SOGGA gives Sn3Au12Sb [Fmm2, orthorhombic] a near-Fermi-level density of states (DOS, window half-width ≈ 0.4 eV) of 0.277 states/eV per atom.

LDA gives In3Ga5N5As3 [Pmm2] a near-Fermi-level density of states (DOS, window half-width ≈ 0.4 eV) of 0.111 states/eV per atom.

PBEsol+SOC predicts that NpSi2 [C2/c, monoclinic] (+3% biaxial strain in the (010) plane) has a near-Fermi-level density of states (DOS, window half-width ≈ 0.4 eV) of 1.652 states/eV per atom, a largest on-site spin moment of 3.066 μB and a highest atom-resolved orbital moment mL in absolute value of 2.853 μB.

r2SCAN gives PtAgB [P-3m1, trigonal] (-1% uniaxial strain along [11-20]) (remark: doubtful: the cells may differ in a second way, such as a distortion that only some of them made, so their differences needn't come from the stated change) a near-Fermi-level density of states (DOS, window half-width ≈ 0.4 eV) of 0.323 states/eV per atom.

SCAN gives Al6PtCoRu4 [P4/mmm, tetragonal] (-0.5% biaxial strain in the (001) plane) a near-Fermi-level density of states (DOS, window half-width ≈ 0.4 eV) of 0.542 states/eV per atom.

rVV10 predicts that Pt2SnHfS8 [P2/m, monoclinic] (-1% biaxial strain in the (001) plane) has a near-Fermi-level density of states (DOS, window half-width ≈ 0.4 eV) of 0.207 states/eV per atom, a ΔE vs. the undeformed cell of 2.265 meV/atom and an average in-plane normal stress (+ tensile, − compressive) of -1.658 GPa.

r²SCAN+SOC gives Sc5GeSeS4 [C2/m] (+3.6% biaxial strain in the (010) plane, other dimensions held) a near-Fermi-level density of states (DOS, window half-width ≈ 0.4 eV) of 0.252 states/eV per atom.

r2SCAN predicts that ZrCr4Se8 [P-3m1, trigonal] (+1.5% biaxial strain in the (0001) plane) has a near-Fermi-level density of states (DOS, window half-width ≈ 0.4 eV) of 0.298 states/eV per atom, a spin polarization near the Fermi level of 57.12 % and a largest on-site spin moment of 2.830 μB.

PBEsol gives NbSb6O12 [R-3] (on the lattice of NbBi6O12) a near-Fermi-level density of states (DOS, window half-width ≈ 0.4 eV) of 0.340 states/eV per atom.

HSE06 predicts that Sn3NbSe8 [P-3m1, trigonal] has a near-Fermi-level density of states (DOS, window half-width ≈ 0.4 eV) of 0.155 states/eV per atom.

TASK gives C6H10Te6 [C2] (at 6 GPa) a near-Fermi-level density of states (DOS, window half-width ≈ 0.4 eV) of 0.123 states/eV per atom.

MS2 predicts that Al6RhIrW4 [P-3m1, trigonal] has a near-Fermi-level density of states (DOS, window half-width ≈ 0.4 eV) of 0.414 states/eV per atom.